First-principles data

crystal & symmetry & method & result \\
\hline
Y5Ge3O & P63/mcm & DFT-r2SCAN & avg. Bader charge (Y) 1.61 e; avg. Bader charge (Ge) -2.18 e; avg. Bader charge (O) -1.53 e \\
Er2 O7 Ru2 & Fd$\bar{3}$m, no. 227 & DFT-r2SCAN & avg. Bader charge (Er) 2.23 e; avg. Bader charge (Ru) 1.90 e; avg. Bader charge (O) -1.18 e \\
Pb3AlF9·H2O & P-1 & DFT-r2SCAN & avg. Bader charge (Pb) 1.63 e; avg. Bader charge (Al) 2.64 e; avg. Bader charge (O) -1.25 e; avg. Bader charge (H) 0.64 e; avg. Bader charge (F) -0.84 e \\
In4 Rb1 & I4/mmm, no. 139 & DFT-r2SCAN & avg. Bader charge (Rb) 0.72 e; avg. Bader charge (In) -0.18 e \\
Al2 Ga2 La1 & I4/mmm, no. 139 & DFT-r2SCAN & avg. Bader charge (La) 1.37 e; avg. Bader charge (Ga) -1.71 e; avg. Bader charge (Al) 1.03 e \\
As2 Co1 Mn1 Sr1 & I$\bar{4}$m2, no. 119 & DFT-r2SCAN & avg. Bader charge (Sr) 1.46 e; avg. Bader charge (Mn) 0.78 e; avg. Bader charge (Co) 0.25 e; avg. Bader charge (As) -1.24 e \\
H4 K1 Li1 Zn1 & P6$_3$, no. 173 & DFT-r2SCAN & avg. Bader charge (K) 0.83 e; avg. Bader charge (Li) 0.88 e; avg. Bader charge (Zn) 0.66 e; avg. Bader charge (H) -0.59 e \\
Ca16Si17N34 & F-43m & DFT-r2SCAN & avg. Bader charge (Ca) 1.53 e; avg. Bader charge (Si) 3.15 e; avg. Bader charge (N) -2.29 e \\